First-principles data

With rev-vdW-DF2//r2SCAN+rVV10, we obtain for the etch step (*Ge)SiCl3 + Cl(g) → *Ge• + SiCl4(g) (Cl• breaking the last Si-Ge back bond, from the Si side; once the site has reacted with 2 Cl2; Ge in place of two of the site's Si neighbours) on (2×1)-reconstructed Si(100) carrying one Cl on every dimer atom (surface area of 1.18 nm² per cell) (remark: not checked against measurements; includes the strain of a crowded layer; without the halogen atom's spin-orbit coupling) an adsorption energy before reaction (negative if bound) of -0.47 eV, an energy of reaction between the separated reactants and the separated products of -4.29 eV and an energy of the adsorbed products relative to the separated reactants, before desorption of -4.60 eV.
With r2SCAN+rVV10, we obtain for the etch step HBr(g) → Br (on 1 Si) + H (on 1 N) (HBr splitting its H-Br bond, starting over Si and N) on clean (0001)-oriented β-Si₃N₄ slab (surface area of 1.50 nm² per cell) (remark: not checked against measurements; the surface is metastable, as it has a lower form) an adsorption energy before reaction (negative if bound) of -0.87 eV and a reaction energy with the separated reactants as the zero of energy of -3.55 eV.
With rev-vdW-DF2//r2SCAN+rVV10, we obtain for the reaction SiH4(g) → SiH3* + H* (dissociative adsorption) at the two atoms of one dimer (bare Ge and bare Ge) on clean Si(001)-2×1 capped by two atomic layers of Ge (A = 2.36 nm² per surface cell) (remark: not checked against measurements) an adsorption energy before reaction (negative if bound) of -0.28 eV and a reaction energy with the separated reactants as the zero of energy, to the product of -1.16 eV.
Calculations on the etch step (*NH)3SiF + H(g) → (*NH)2SiHF + *NH• (H• breaking the Si-N back bond, from the Si side; NH in place of three of the site's O neighbours) on OH-covered SiO₂ (101) surface (α-cristobalite model) with 4.9 (Si-O)3Si-OH groups per nm² (surface area of 1.63 nm² per cell) with HSE06-D3(BJ)//r2SCAN+rVV10 with a CCSD(T) cluster correction (remark: not checked against measurements) yield an adsorption energy before reaction (negative if bound) of -0.03 eV.
With HSE06-D3(BJ)//r2SCAN+rVV10 with a CCSD(T) cluster correction, we obtain for the reaction H(g) + F* → HF(g) (abstraction by a radical) at a surface C atom on otherwise hydrogen-covered (0001̄) face of 4H-SiC (an adjacent carbon terminated by hydrogen, lateral cell area 0.98 nm²) (remark: not checked against measurements) a reactant adsorption energy (negative if bound) of -0.02 eV, a net energy change from isolated reactants to isolated products of -1.69 eV, an energy of reaction with all products still adsorbed, relative to the isolated reactants of -2.02 eV and a desorption energy of the gas-phase product of 0.33 eV.
With ωB97M-V//r2SCAN+rVV10, we obtain for the reaction Mg(C5H5)2(g) + H* → MgC5H5* + C5H6(g) (exchange with a surface group; the molecule's C atom bonds to the surface group's H atom, and the rest of the molecule stays on the surface) at a surface N atom on H-covered In0.25Ga0.75N(000-1) (H on three top atoms in four, 1.11 nm² cell) (remark: not checked against measurements; one random arrangement of the alloy) an adsorption energy before reaction (negative if bound) of -1.30 eV, an E(separated products) − E(separated reactants) of 0.05 eV, an E(adsorbed products) − E(separated reactants), before desorption of -0.47 eV and a desorption energy of the gaseous product of 0.52 eV.
With rev-vdW-DF2//r2SCAN+rVV10, we obtain for the reaction O-Hf(C5H5)(NMe2)2* + O3 → O-Hf(NMe2)2(C5H5O3)* (oxidant's insertion; following O-H* + HfCp(NMe2)3 → O-Hf(C5H5)(NMe2)2* + HNMe2; the grafted Hf is bonded to two O of the surface) on hydroxylated m-HfO₂(1̄11) (2.3 terminal OH nm⁻², 2.3 bridging OH nm⁻²) (A = 1.31 nm² per surface cell) (remark: not checked against measurements) an adsorption energy before reaction (negative if bound) of -0.27 eV and a reaction energy with the separated reactants as the zero of energy, to the product of -0.97 eV.
Calculations on the reaction Si2H6(g) → Si2H5* + H* (dissociative adsorption; Si2H5 goes to the Sb atom and H to the Si atom) at the two atoms of one dimer (bare Si and bare Sb) on clean Si(001)-2×1 (2.36 nm² cell) with r2SCAN+rVV10 (remark: not checked against measurements) yield an adsorption energy before reaction (negative if bound) of -0.63 eV and a ΔE_rxn from the separated reactants to the product, at the most favourable site found of -1.03 eV.